Na5AlS4 (space group P21/m) by r²SCAN -> density-of-states mass of conduction electrons 0.32 m_e, N_c at room temperature 4.6e+18 per cm³, energy of the next conduction band above the lowest one 1.23 eV, effective mass of a hole (m*_h) 4.5 m_e, hole density-of-states effective mass 5.8 m_e, valence band effective density of states N_v at room temperature 3.5e+20 per cm³
CuAuF5 (space group C2/c) by r2SCAN+U+rVV10 -> maximum sphere-projected spin moment 0.79 μB, splitting between spin-up and spin-down bands averaged over the top 1 eV of filled states 0.037 eV, mean spin-splitting energy over the first 1 eV of the unoccupied bands 0.035 eV, energy difference E_non-AM − E_AM between the most stable non-altermagnetic and altermagnetic orders -0.2 meV per magnetic atom
CdZn2Cl6 (space group C2/c) by r2SCAN+rVV10 shifted to the HSE06 gap -> index of refraction for b-polarized light (589 nm) 1.74, principal refractive index at 589 nm (axis nearly normal to the ab plane) 1.76, index of refraction at 8° to the a-axis for a wavelength of 589 nm 1.81
C11H7O3Re (space group P-1) by r2SCAN+SOC -> VB spin splitting 0.00 meV, spin-splitting parameter α of the valence band 0.00 eV Å, conduction-band spin splitting 0.00 meV, k-linear conduction-band spin-splitting coefficient 0.00 eV Å
CuSc2SbO6 (space group R3) by r²SCAN -> valence-band hole effective mass within the ab plane 6.2 m_e
YSc3Au4 (space group R-3m) by r²SCAN -> N(E_F) with SOC 0.58 per eV per atom
ZrSiS (zirconium silicon sulfide) (space group P4/nmm) by r²SCAN -> PDOS(E_F) of zirconium 4d orbitals per eV per atom of Zr 0.24, PDOS(E_F) of silicon 3p orbitals per eV per atom of Si 0.050, PDOS(E_F) of sulfur 3p orbitals per eV per atom of S 0.036
ZrGe2O6 (space group C2/c) by r²SCAN -> mean Bader charge on zirconium atoms 2.72 e, mean Bader charge on germanium atoms 2.55 e, mean Bader charge on oxygen atoms -1.30 e
Rb3Be2F8 (space group R-3m) by HSE -> calculated band gap 0.00 eV
Hf2AlB2 (space group Cmmm) by r²SCAN -> V/N 13.1 Å³/atom
NaTlGeF6 (space group P312) by r²SCAN -> V_zz at the Na nucleus 0.91 ×10²¹ V/m², Na quadrupolar asymmetry parameter η_Q 0.00, magnitude of the Na quadrupole coupling constant 2.30 MHz, highest NQR transition frequency for Na 1.15 MHz, V_zz at the Tl nucleus -4.30 ×10²¹ V/m², Tl quadrupolar asymmetry parameter η_Q 0.00
SrPd4CuIn2 (space group R-3m) by r²SCAN (remark: metallic, and in good metals electrons carry most of the heat) -> bulk/shear modulus ratio 5.52, longitudinal wave velocity 3.33 km s⁻¹, transverse speed of sound 1.27 km s⁻¹, average speed of sound 1.44 km s⁻¹, Debye temperature T_D 160 K, κ_ph,min 0.45 W m-1 K-1
Tl3ScPa2Te6 (space group C2/m) by r2SCAN+rVV10 -> magnitude of the spin contribution to the scandium magnetic moment in the presence of SOC 0.27 μB, magnitude of the spin contribution to the protactinium magnetic moment in the presence of SOC 1.25 μB, total spin magnetic moment with spin-orbit coupling 3.81 μB per formula unit
Mg3Zn5 (space group Cmmm) by r²SCAN -> DOS at E_F 0.29 per eV per atom
MoRhPt2 (space group I-4m2) by r²SCAN -> imaginary part of the interband dielectric function at 3 eV 31, imaginary part of the interband dielectric function at 5 eV 6.7
Rb2KBi (space group P63/mmc) by r2SCAN+rVV10 -> in-plane electron effective mass m*_ab 0.14 m_e, conduction-band effective mass along c 0.10 m_e